Computed values

According to scalar-relativistic LDA, the manganese–ruthenium neutral-atom pair in isolation (ΔE = E_pair − ΣE_atom, lowest electronic state identified) (remark: not checked against measurements) has an interatomic potential energy U(r) at r = 0.25 Å of 11140.9 eV, an interatomic potential energy U(r) at r = 0.3 Å of 7216.6 eV, an interatomic potential energy U(r) at r = 0.35 Å of 4827.7 eV, an interatomic potential energy U(r) at r = 0.4 Å of 3362.9 eV, an interatomic potential energy U(r) at r = 0.45 Å of 2402.6 eV and an interatomic potential energy U(r) at r = 0.5 Å of 1759.0 eV.
At the HSE06 on r2SCAN geometries level, Zr_Al at the (111) intrinsic stacking fault in AlAs [No. 216] (in the q = +1 charge state) (remark: not checked against measurements) shows a dopant segregation energy at the site closest to the fault plane, taken from the side of the polar fault with the lower dopant energy, negative values meaning segregation is favored of -0.075 eV.
At the r2SCAN+rVV10 level, a free-standing ZrO2 slab (parent phase: polar orthorhombic Pca21, orientation: (101), cation layers: 8) (polar c axis, 1×2 supercell, 1 OH⁻ adsorbed on the positive surface and as many H⁺ on the negative surface per 74 Å² cell) (remark: not checked against measurements) shows a distance between cation planes 7 and 8, counting from the positively polarised side of 1.632 Å.
According to HSE06 at r2SCAN's lattice, the Al(Si)–C(Si) center in diamond cubic Si (-1 charge state, C_3v configuration) has a C–Si separation averaged over 3 neighbours of the defect's carbon atom (64-site supercell, single-k-point sampling) of 1.979 Å and a length of the Al–C bond at the defect center in a supercell of 64 lattice sites with single-k-point sampling of 2.099 Å.
According to r2SCAN with semicore states, an In atom (bonded to 6 O at 2.08 to 2.37 Å) in a-InGaZnO (In:Ga:Zn = 4:1:1) (pristine, quenched model 2) (remark: such values missed their lab check, which had only other elements; a learned potential made the glass; the sign means little, as η is near 1) has a ¹¹⁵In quadrupole coupling C_Q (eQV_zz/h) of 261 MHz.
According to non-spin-polarized r2SCAN+rVV10//rev-vdW-DF2, the elementary step CH2CHC(O)CHCHCCH* + O* → CHCHC(O)CHCHCCH* + OH* on Mo(110) (remark: the same calculation in rev-vdW-DF2 missed its lab check; these minima needn't be the lowest) has an E_a,fwd (from the adjacent pre-TS minimum) of 1.259 eV and an E_a,rev from the local minimum directly following the TS of 0.394 eV.
At the B3LYP-D4/C-PCM with 12 explicit outer waters level, aqueous [Co(C3H4N2)(OH)(H2O)4]⁺ (octahedral, quartet, ligand bound by 1 ring N, protonated at ring N; ligand, in any protonation state: imidazole) shows an average distance between Co and the coordinating ring N of the ligand of 2.100 Å, an average Co–O distance to the hydroxo ligands of 2.014 Å, a mean Co–O(aqua) distance of 2.218 Å, a number of solute–H···OH₂ hydrogen bonds to the outer waters of 10 and a H-bond count with outer waters (solute as acceptor) of 4.
According to r2SCAN+rVV10, one H2O molecule in glassy SiO2 (saddle-point configuration at one amorphous cell's Si11O11 ring bottleneck, nearest atom 2.18 Å from the center in the gas-free matrix, minimum penetrant–matrix distance H–O 1.71 Å) (remark: a learned potential made the glass; a lower path may be missing; the top is approximate, as no saddle converged) has a net Bader charge on the molecule of -0.02 e, a bond length (maximum over the molecule's bonds) of 0.965 Å, a max. glass-atom displacement of 0.35 Å and a deformation energy of the glass of 0.31 eV.
At the r²SCAN level, P(Hf) in monoclinic HfO2 [No. 14] (charge +1, C1 symmetry, atom: the defect's P, with 4 O as neighbours) shows a largest eigenvalue of the on-site force-constant matrix (all other atoms held fixed) of 65.9 eV/Å², an on-site force constant along the intermediate principal axis (all other atoms fixed) of 56.6 eV/Å² and a smallest eigenvalue of the on-site force-constant matrix with all other atoms held fixed of 43.1 eV/Å².
At the r²SCAN level, an unsupported nanowire of diameter 0.77 nm with its axis along [001], made of WSi2 [No. 139] (alternative non-magnetic configuration, one 27-atom W9Si18 unit per period) (remark: not checked against measurements; not relaxed again in its lowest spin state; another spin state competes; the k-mesh may miscount a channel; the magnetic state may be spurious) shows a ballistic Landauer conductance normalised to wire cross-sectional area (axial current, 300 K) of 1.39 ×10¹⁵ S/m².
According to PBEsol ΔSCF on HSE06 geometries, a C atom (bonded to 1 C at 1.53 Å and 3 Si at 1.92 to 2.03 Å; 0.8 Å from the defect's centre; 1.3 Å into the 4H-SiC from the interface at the Si face (0001) of 4H-SiC) at a regular C-C bond (charge +2; 1.2 Å into the 4H-SiC from the interface at the Si face (0001) of 4H-SiC) in a stack of model 4 of SiO2 on polar 4H-SiC surfaces (remark: atoms' shifts narrowly missed their lab check; one small model of the interface; a bond of the stack has broken; a final state kept from drawing electrons into an empty level) has a change in the same atom's C 1s binding energy on introducing the defect of 1.36 eV, an initial-state part of the defect-induced C 1s BE shift (same atom, with vs. without the defect) of 1.53 eV and a C 1s chemical shift due to final-state effects, relative to the same atom in the defect-free system of -0.17 eV.
At the HSE06 on r2SCAN geometries level, an O atom (bonded to 3 In and 1 Zn; 3.28 Å from the defect) at an O vacancy (charge 0; the missing O was bonded to 3 In and 1 Zn; nearest metals In at 1.7 Å, Zn at 1.8 Å, In at 2.2 Å, In at 3.0 Å and In at 3.3 Å) in a-InZnO (In:Zn = 2:1) (remark: such values missed their lab check; a learned potential made the glass; it may ionize in a larger cell) shows an oxygen-17 quadrupolar coupling C_Q of -2.88 MHz.